DFT results

AsP3 (space group Pm), 2D sheet, 3 layers by HSE06+D3(BJ) → theoretical band gap 1.39 eV
(100)-oriented Ag3Au2 surface (space group Fdd2), 9.7 Å film by DFT-r2SCAN → theoretical band gap 0.00 eV
(100)-oriented CuMg2Sc surface (space group I4/mmm), 6.7 Å film by DFT-r2SCAN → theoretical band gap 0.00 eV
Al4S5Te (space group Imm2) by GW (G₀W₀@r²SCAN) → theoretical band gap 4.28 eV